ordered Si0.5Ge1.5CO2 (C2) by rSCAN (remark: doubtful: it includes the strain energy of another functional's geometry) -> formation energy referenced to the I-4m2 phases of Ge2CO2 and Si2CO2 -2.380 meV per atom